Simulation summary

Q: What does a mean-field microkinetic model on optB88-vdW//rev-vdW-DF2 (worse than guessing on published processes) give for thermal ALD of Co on Co(0001) from CoH(PF3)4, then NH3 (doses: 10 Pa for 2 s then 100 Pa for 10 s, with 5 s purges) (remark: this model missed its lab check; unlimited, CVD-like growth from an endless supply of gas, with solid CoN (which is unstable to its elements at 300 °C, and so stands for an impure film) favoured)?
A: The net growth per cycle (GPC) of Co at 100 °C is 2.2 atoms/nm².